Computed values

1. Si7C (P-43m), N substituting for C, 1 in 4: DFT (LDA) (remark: doubtful: it includes the strain energy of another functional's geometry) substitution energy -0.86 eV
2. Si4GeC3 (P-43m, No. 215), Al_Si defect, on 1 of 16 sublattice sites: rSCAN (remark: doubtful: it includes the strain energy of another functional's geometry) substitution energy 0.25 eV
3. YNiAl (P31m, No. 157), Li_Ni defect (9-fold site), on 1 of 9 sublattice sites: DFT-r2SCAN substitution energy 1.21 eV
4. InGaAlAs3 (Pm), Zn substituting for Al (site 1 of 2), 1 in 4: DFT-r2SCAN substitution energy 1.16 eV
5. SiGe (Cm, No. 8), Bi_Ge defect (next to 1 Ge and 3 Si), in-plane biaxial strain of -1%, (10-10) orientation (pseudocubic {211}), 1-in-27 substitution: WC (remark: doubtful: it includes the strain energy of another functional's geometry) substitution energy 1.48 eV
6. rhombohedral barium titanate, Sb_Ti defect, on 1 of 7 sublattice sites: DFT-PBEsol (remark: doubtful) substitution energy 6.12 eV
7. ilmenite-type ZnSnO3 (R-3), Sb substituting for Sn, 1 in 8: PET-OMat-S (machine-learned potential) substitution energy 0.88 eV
8. Rh3Si2 (P-3m1, No. 164), Co_Rh defect (12-fold site), on 1 of 18 sublattice sites: DFT-r2SCAN substitution energy 1.08 eV